## Nb9Sn4C6 (space group R-3m), (0001) surface
r²SCAN+rVV10 results
work function: 5.11 eV

## Ba$_{2}$FeS$_{4}$ (space group Pnma)
r²SCAN+rVV10 results
ΔH$_{f}$: -1.62 eV atom⁻¹

## Zr$_{2}$Ni$_{3}$Pd$_{3}$ (space group P3m1)
DFT (r2SCAN) results
K$_{0}$: 187 GPa

## Pd$_{6}$AuAl (space group P4/mmm)
DFT (r2SCAN) results
net magnetization: 0.00 μ_B/atom

## CaCu$_{2}$TiO$_{4}$ (space group P2/c)
hybrid DFT (HSE06) results
net magnetization: 0.00 μ_B/atom

## strontium nickelate (SrNiO$_{3}$) (space group Pnma)
r²SCAN+U results
Wulff-averaged surface energy: 0.96 J/m²
dominant facet family's share of the equilibrium crystal shape (ECS) area: 49 %
flatness of the Wulff construction: 1.08
particle elongation (Gibbs–Wulff construction): 2.49
sphericity of the Wulff shape: 0.83
formation energy of a 5 nm nanoparticle: -1.766 eV atom⁻¹

## Tl$_{2}$LaCl$_{5}$ (space group Pnma), (2 1 0) face
r²SCAN+rVV10 results
surface formation energy: 0.34 J/m²

## MgHfAs$_{2}$ (space group P$\bar{3}$m1)
DFT (r2SCAN) results
V/N: 20.5 Å³/atom

## Pt$_{12}$AlSn$_{8}$Sb$_{3}$Te$_{12}$ (space group P1)
r²SCAN+rVV10 results
calculated E$_{g}$: 0.00 eV

## TlVO3 (space group Pbcm)
DFT (r2SCAN) results
V/N: 16.7 Å³/atom

## yavapaiite-type BaZr(PO$_{4}$)$_{2}$
hybrid DFT (HSE06) results
calculated E$_{g}$: 6.17 eV

## Bi4Sb3Cl21 (space group R3)
r²SCAN+rVV10 results
K$_{0}$: 14 GPa

## W$_{2}$SiO$_{6}$ (space group P2$_{1}$/c)
r²SCAN+U results
modulus of rigidity: 50 GPa
Young's modulus E: 137 GPa

## AgZn6AlTe2S6 (space group Fmm2)
derived from HSE06, and from the study of doping limits (r²SCAN, against HSE06's band edges) results
width of the Fermi-level window between the doping limits: 0.52 eV

## BaSrZrNbO$_{6}$ (space group R$\bar{3}$)
DFT (r2SCAN) results
modulus of rigidity: 49 GPa
Young's modulus E: 128 GPa

## Zn$_{6}$Hf$_{7}$N$_{14}$ (space group P3)
DFT (r2SCAN) results
modulus of rigidity: 75 GPa
Young's modulus E: 197 GPa